With PBEsol, we obtain for the band of the Si-O stretch of OH bonded to Si (the 2nd highest in wavenumber of 3 such; 2 modes per cell) at the reacting site before the step O-H* + O-SiMe2(NMe2)* → (O)2SiMe2* + HNMe2 (earlier: SiMe2(NMe2)2 binds at O-H and loses NMe2 as HNMe2) on a-SiO<sub>2</sub> (4.1 OH/nm²) (in-plane cell area of 1.5 nm²) (remark: not checked against measurements; one small patch, and a learned potential made the glass; rough, from few k-points) an infrared intensity per cell, sum of the two in-plane polarizations of 330 km/mol.